Simulation summary

Crystal; Symmetry; System; Theory; Remark; Result
MgSbSe2Br; C2/m; -; WC; -; theoretical band gap 1.5 eV
Mg6Rh2Pd; P-3m1; -; WC; -; density of states within about 0.2 eV of the Fermi energy 0.292 states/eV per atom
V2Cr3; I4/mmm; -; HISS; -; density of states within about 0.4 eV of the Fermi energy 0.531 states/eV per atom
(100) Nb8Mn surface; I4/mmm; d_slab = 4.8 Å; DFT (PBEsol); -; theoretical band gap 0.0 eV
VS; P-6m2; neutral B interstitial, 36-site supercell, μ_S at the S-rich limit; PET-OMat-S (machine-learned potential); -; E_form 3.2 eV
CaPt7Sb2P2; I4/mmm; neutral missing P atom, cell size N_atoms = 24; HSE06 hybrid DFT; doubtful: the average over energy may be far from the value at the Fermi level itself, and can even change the other way; density of states within about 0.4 eV of the Fermi energy 0.251 states/eV per atom
PdSi3P4; I-42m; neutral P on the Si site (site 1 of 2), relative to the pure elements, supercell of 32 atoms; r2SCAN meta-GGA; -; E_form 1.6 eV
Rh5CoAl4; -; (110) film, about 8 Å thick; DFT (PBEsol); -; "unit-cell parameter a 4.172 angstrom; b-axis length 14.92 angstrom; average nearest-neighbor distance ⟨dNN⟩ 2.512 angstrom; thickness d from the bottommost to the topmost atom 6.475 angstrom"
Na2Pb25Se27; Immm; near configuration; DFT (PBEsol); -; "theoretical largest energy gap near the Fermi level 0.384 eV; theoretical energy separation between the highest filled and lowest empty states 0.000 eV"
La2PdNi3As4; P-4m2; -; PBEsol+DMFT; -; theoretical band gap 0.0 eV
MgCd3ZnTe5; R3m; -; DFT (PBEsol); -; formation energy from the elements -0.5 eV per atom
AuAg5; P-62m; (10-10) surface, 12.9 Å film; r2SCAN meta-GGA; -; density of states within about 0.2 eV of the Fermi energy 0.248 states/eV per atom